First-principles data

According to rev-vdW-DF2, a single Zn adatom on TiN(111) with 1 ML of O occupying the sites of the next N layer (remark: the same calculation in r2SCAN+rVV10 missed its lab check on metal adatoms; an idealized termination) has a ΔE_ads from the free atom (negative = exothermic) of -0.146 eV.

At the PBEsol level, a single W adatom on Al(111) under 3% of biaxial tension (remark: the same calculation in r2SCAN+rVV10 missed its lab check on metal adatoms; functionals disagree on its spin) shows a ΔE_ads from the free atom (negative = exothermic) of -5.326 eV.

At the PBEsol level, a single Sn adatom on Cu(111) (remark: the same calculation in r2SCAN+rVV10 missed its lab check on metal adatoms) shows a ΔE_ads from the free atom (negative = exothermic) of -3.710 eV.

At the r²SCAN+rVV10 level, an isolated F adatom on Re(0001) (remark: not checked against measurements) shows a ΔE_ads from the free atom (negative = exothermic) of -4.458 eV.

According to PBEsol, an isolated F adatom on Rh(111) (remark: not checked against measurements) has a ΔE_ads from the free atom (negative = exothermic) of -3.938 eV.

According to r²SCAN+rVV10, a single Pt adatom on monolayer h-BN under 1.5% of biaxial tension (remark: this method missed its lab check on metal adatoms) has a ΔE_ads from the free atom (negative = exothermic) of -1.808 eV.

At the r²SCAN+rVV10 level, isolated Ti(ads) on biaxially strained W(110) (ε = −3%, compressive) (remark: this method missed its lab check on metal adatoms) shows a ΔE_ads from the free atom (negative = exothermic) of -5.075 eV.

At the RPBE level, an isolated Mg adatom on θ-TaN (0001) whose next N sites are all taken by NH (remark: the same calculation in r2SCAN+rVV10 missed its lab check on metal adatoms; an idealized termination) shows a ΔE_ads from the free atom (negative = exothermic) of -1.046 eV.

According to PBEsol, Ru_1 on monolayer MoTe2 (remark: the same calculation in r2SCAN+rVV10 missed its lab check on metal adatoms; the adatom is metastable, as it's lower once it enters or rearranges the surface) has a ΔE_ads from the free atom (negative = exothermic) of -3.571 eV.

According to HSE06+D3(BJ)//r²SCAN+rVV10, one sulfur atom adsorbed on the bare (0001) face of β-phase Si3N4 (remark: not checked against measurements; the adatom is metastable, as it's lower once it enters or rearranges the surface; the surface is metastable, as it has a lower form) has a ΔE_ads from the free atom (negative = exothermic) of -3.867 eV.

According to r²SCAN+rVV10, a single tin adatom on a bare TiC(100) surface (remark: this method missed its lab check on metal adatoms) has a ΔE_ads from the free atom (negative = exothermic) of -2.876 eV.

At the RPBE level, an isolated C adatom on Ag(110) (remark: not checked against measurements; the adatom is metastable, as it's lower once it enters or rearranges the surface) shows a ΔE_ads from the free atom (negative = exothermic) of -3.290 eV.

According to RPBE, a single W adatom on bare NiAl(110) (remark: the same calculation in r2SCAN+rVV10 missed its lab check on metal adatoms) has a ΔE_ads from the free atom (negative = exothermic) of -3.729 eV.

At the r²SCAN+rVV10 level, a single Pd adatom on a pseudomorphic Pd bilayer on the Mo(110) surface (remark: this method missed its lab check on metal adatoms; the adatom is partly embedded, or the surface buckles under it; probably depends on the cell's size; the added element's arrangement is assumed) shows a ΔE_ads from the free atom (negative = exothermic) of -3.474 eV.

According to r²SCAN+rVV10, a single zirconium adatom on a bare MgO(100) surface (remark: this method missed its lab check on metal adatoms; functionals disagree on its spin) has a ΔE_ads from the free atom (negative = exothermic) of -1.865 eV.

At the rev-vdW-DF2 level, a single vanadium adatom on a bare TaC(100) surface (remark: the same calculation in r2SCAN+rVV10 missed its lab check on metal adatoms) shows a ΔE_ads from the free atom (negative = exothermic) of -3.426 eV.